{"compound": "W2Si3As3S4", "space_group": "P312", "method": "r2SCAN+D4", "ΔH_f [eV atom⁻¹]": -0.50}
{"compound": "cubic MnSrO3", "method": "r²SCAN", "ΔH_f [eV atom⁻¹]": -2.60}
{"compound": "SnAgTm", "space_group": "F-43m", "method": "r2SCAN+rVV10", "ΔH_f [eV atom⁻¹]": -0.61}
{"compound": "CdSi7P2", "space_group": "I-4m2", "method": "r2SCAN+rVV10", "ΔH_f [eV atom⁻¹]": -0.06}
{"compound": "PtBe3Al2", "space_group": "R3m", "method": "r²SCAN", "ΔH_f [eV atom⁻¹]": -0.24}
{"compound": "Ca3Na5SbN", "space_group": "P4mm", "method": "r²SCAN", "ΔH_f [eV atom⁻¹]": -0.61}
{"compound": "WBeO4", "space_group": "F-43m", "method": "r²SCAN", "ΔH_f [eV atom⁻¹]": -2.49}
{"compound": "Tb2GeH3", "space_group": "Cmcm", "method": "r²SCAN", "ΔH_f [eV atom⁻¹]": -0.81}
{"compound": "Mg2AgB3", "space_group": "Cmcm", "method": "r²SCAN", "ΔH_f [eV atom⁻¹]": -0.10}
{"compound": "Tm4B6O15", "space_group": "C2/c", "method": "r²SCAN", "ΔH_f [eV atom⁻¹]": -3.23}
{"compound": "BaSr3CdZn3Sn19", "space_group": "R3m", "method": "r2SCAN+rVV10", "ΔH_f [eV atom⁻¹]": -0.25}
{"compound": "ilmenite-type TiZnO3", "method": "HSE", "ΔH_f [eV atom⁻¹]": -2.53, "expt.": "formation enthalpy = -309.1 kcal/mol (298 K)"}
{"compound": "MgCuBe4", "space_group": "F-43m", "method": "GGA-PBEsol", "ΔH_f [eV atom⁻¹]": -0.02}
{"compound": "SrNi2Ge", "space_group": "Pmmn", "method": "r²SCAN", "ΔH_f [eV atom⁻¹]": -0.42}
{"compound": "InAlO3", "space_group": "Pnma", "method": "r²SCAN", "ΔH_f [eV atom⁻¹]": -2.53}
{"compound": "GaNa3P2", "space_group": "Ibam", "method": "r2SCAN+rVV10", "ΔH_f [eV atom⁻¹]": -0.53}
{"compound": "Si2TeS", "space_group": "P1", "method": "r2SCAN+rVV10", "ΔH_f [eV atom⁻¹]": -0.24}
{"compound": "Yb2CsI5", "space_group": "Cmcm", "method": "HSE", "ΔH_f [eV atom⁻¹]": -1.75}
{"compound": "AuAgLa2O6", "space_group": "C2/m", "method": "r²SCAN", "ΔH_f [eV atom⁻¹]": -1.95}
{"compound": "V2BiSbO8", "space_group": "C2", "method": "r²SCAN", "ΔH_f [eV atom⁻¹]": -2.07}
{"compound": "Bi2Hg5", "space_group": "R-3m", "method": "r2SCAN+D4", "ΔH_f [eV atom⁻¹]": 0.09}
{"compound": "Li4C3", "space_group": "C2/m", "method": "r2SCAN+rVV10", "ΔH_f [eV atom⁻¹]": -0.10}
{"compound": "InIr3Ca2", "space_group": "R-3m", "method": "r²SCAN", "ΔH_f [eV atom⁻¹]": -0.45}
{"compound": "VBe2C2", "space_group": "P-3m1", "method": "r²SCAN", "ΔH_f [eV atom⁻¹]": -0.33}
{"compound": "FeOs2GaAlSi3", "space_group": "P-1", "method": "r²SCAN", "ΔH_f [eV atom⁻¹]": -0.35}
{"compound": "CuSbTeSe", "space_group": "P63mc", "method": "HSE", "ΔH_f [eV atom⁻¹]": -0.18}
{"compound": "MgP4Te", "space_group": "Pc", "method": "r2SCAN+rVV10", "ΔH_f [eV atom⁻¹]": -0.31}
{"compound": "CoNi4Zn2Si8", "space_group": "I4/mmm", "method": "GGA-PBEsol", "ΔH_f [eV atom⁻¹]": -0.44}
{"compound": "GaFe7", "space_group": "Im-3m", "method": "r²SCAN", "ΔH_f [eV atom⁻¹]": -0.07}
{"compound": "ScAl13N14", "space_group": "P3", "method": "r²SCAN", "ΔH_f [eV atom⁻¹]": -1.63}
{"compound": "W3Ni2Cs2O12", "space_group": "C2/m", "method": "r2SCAN+U", "ΔH_f [eV atom⁻¹]": -1.97}
{"compound": "Sn2SbAs3", "space_group": "Immm", "method": "LDA", "ΔH_f [eV atom⁻¹]": -0.04}